Calculated properties

crystal	symmetry	functional	shear modulus [GPa]	Young's modulus [GPa]
cubic SrCsH3	Pm-3m, #221	r²SCAN	16	37
orthorhombic Ga3Sm2Ge	Pmm2, #25	r2SCAN+rVV10	65	156
orthorhombic ZnAu3Ba2	Pmm2, #25	r²SCAN	16	42
monoclinic AgCu9	C2/m, #12	r²SCAN	50	136
La4Ni3Au	Pmm2	r²SCAN	15	42
ZrTa3B4	Pmm2	r²SCAN	201	480
tetragonal PdAg2F4	I4/mmm, #139	r²SCAN	7	20
Cr7(PO4)6	P-1	r2SCAN+rVV10	65	170
orthorhombic ZnNa2Br4	Pnma, #62	r2SCAN+rVV10	7	20
In2SbSe	I41/amd	r2SCAN+rVV10	32	82
monoclinic In4Mg7La3	C2/m, #12	r²SCAN	30	75
orthorhombic AlGaBaS4	Fddd, #70	r2SCAN+rVV10	21	55
C15 HfW2	Fd-3m	r²SCAN	103	268
orthorhombic NiNb2Si2	Immm, #71	r²SCAN	136	337
tetragonal Au3Ag2	P4/m, #83	r²SCAN	27	76
Ti5Cr	Cmmm	r²SCAN	40	106